Li2SrPbO4 [I-42m, no. 121]; r2SCAN; effective mass of electrons: 0.59 m₀
K3IrO4 [I4/mmm, no. 139]; r2SCAN; effective mass of electrons: 1.60 m₀